Calculated properties

LiTi2C (R3m); PBEsol; V/N 15 Å^3/atom
CsMgAs (P4/nmm); PBEsol; V/N 30 Å^3/atom
Y2Pt2Cu (Immm); PET-OMat-S (machine-learned potential); V/N 20 Å^3/atom
cubic MgO2, ε_biax = -1% in the (001) plane; PBEsol; V/N 9 Å^3/atom